Sn2SiGeSe8, freestanding sheet
functional: HSE06@PBE
ionization potential (IP): 6.2 eV

NaLiTaNbO6 [R3, No. 146], Co incorporated on the Li sublattice (Co_Li), substitution level 1/4
functional: PBE
net spin magnetisation per cell: 2 μB
largest single-site spin moment (m_max): 1.984 μB

Li3Al2GaO6 [C2/m, No. 12], neutral Ga on the Al site (Ga_Al), 48-atom cell, chemical potentials of the pure elements
functional: MACE-MPA-0 (machine-learned potential)
energy of formation: 3.0 eV

Hf3ZrN4 [R-3m]
functional: PET-OMat-S (machine-learned potential)
arithmetic mean of the Voigt and Reuss shear moduli: 134.6 GPa
VRH Young's modulus: 342.0 GPa
C11: 419.7 GPa
C12: 150.1 GPa
C13: 177.5 GPa
C33: 382.2 GPa

MnFeCo2 [Imm2, No. 44], (0 1 0) facet, 6.0 Å thick
functional: MACE-MPA-0 (machine-learned potential)
surface energy σ: 2.2 J/m2

θ-Al2O3 [C2/m]
functional: PBEsol
calculated direct band gap: 4.642 eV
measured: Al2O3 (α, R-3c): band gap 8.7 eV (single crystal)

SiGeN2O [P21, No. 4], As incorporated on the O sublattice (As_O), x_As = 25%
functional: SCAN
net spin magnetisation per cell: 1 μB
largest single-site spin moment (m_max): 0.392 μB

Ti2Sn [P63/mmc, No. 194], (11-20) facet, 9.4 Å thick
functional: PBEsol
average nearest-neighbour interatomic distance: 2.758 Å
film thickness (nucleus to nucleus): 7.721 Å
minimum distance between any two atoms: 2.723 Å